First-principles data

## AgCu2Sn (P-6m2), Ge_Sn, 1 out of 8
r2SCAN results
density of states within about 0.4 eV of the Fermi level: 0.401 states/eV per atom